First-principles data

According to GFN1-xTB (tight binding), B₆N₅P (P6̄2m) has a bulk modulus of 121 GPa.
At the SevenNet-l3i5 (machine-learned potential) level, CdScAlTe4 (I-4) shows a bulk modulus of 22 GPa.